First-principles data

Formula & System & Functional & Remark & Result \\
\hline
hydroxylated anatase TiO2(001), with 4.7 terminal OH per nm² & surface Ti atom (bonded to 5 O, and to F of the adsorbate; 1.6 Å below the adsorbate-free surface's top heavy atom; one of 3 alike) beside intact adsorbed HfF4, coverage 0.78 per nm² & HSE06 ΔSCF on r2SCAN+rVV10 geometries & its lab check passed, but had no case like this; the real surface's full reconstruction is left out; less sure for a transition metal in a compound & binding energy offset of the titanium 2p3/2 photoemission peak from the substrate's own peak 0.02 eV \\
bare (100) face of TiN & surface Ti atom (bonded to H and 5 N; 0.1 Å below the adsorbate-free surface's top heavy atom) beside intact adsorbed AlHMe2, θ = 0.86 nm⁻² & r2SCAN ΔSCF on r2SCAN+rVV10 geometries & its lab check passed, but had no case like this & binding energy offset of the titanium 2p3/2 photoemission peak from the substrate's own peak 0.01 eV; initial-state part of BE(Ti 2p3/2) − BE(substrate Ti 2p3/2) 0.04 eV; ΔBE_final(Ti 2p3/2) vs. substrate peak -0.03 eV \\